formula, symmetry, system, functional, surface energy [J/m2]
Be4B(100), "P4/nmm, No. 129", thickness t = 10.0 Å, r2SCAN+D3(BJ), 2.50
ordered AgTe0.5S0.5(100), "Cmc21, No. 36", thickness t = 6.7 Å, DFT (PBEsol), 0.23